First-principles data

formula, symmetry, system, functional, result
Fe₄Ge (110) surface, "I4/m, #87", thickness t = 4.4 Å, PBEsol+DMFT, largest persistent d-electron local moment in the paramagnet 2.380 Bohr magnetons; largest equal-time local magnetic moment of any d shell 2.645 Bohr magnetons
Ti₂PtAl₃, "P6₃/mmc, #194", -, PBEsol+DMFT, largest persistent d-electron local moment in the paramagnet 0.452 Bohr magnetons; largest equal-time local magnetic moment of any d shell 1.690 Bohr magnetons; quasiparticle mass enhancement 1.356